When trigonal BeLi₃F₅ (P3̄1m) is calculated with r²SCAN, the energy of formation is -3.24 eV per atom.

When tetragonal V₂Sb (I4/mmm) is calculated with r²SCAN, the energy of formation is -0.28 eV per atom.

We ran r²SCAN on monoclinic CoHf₂As (P2₁/m) and found that its energy of formation is -0.76 eV per atom.

We ran GGA-PBE on Ni3Pb2S2 (I213) and found that its energy of formation is -0.33 eV per atom.

We ran r²SCAN+U on monoclinic V₂MnO₅ (Cc) and found that its energy of formation is -2.36 eV per atom.

When cubic Nb₃Sb₂Te₅ (I4̄3m) is calculated with r²SCAN, the energy of formation is -0.46 eV per atom.

When monoclinic K₃HS (P2₁/m) is calculated with r²SCAN+rVV10, the energy of formation is -0.83 eV per atom.

We ran r²SCAN on monoclinic Ta₄UC₅ (C2/m) and found that its energy of formation is -0.65 eV per atom.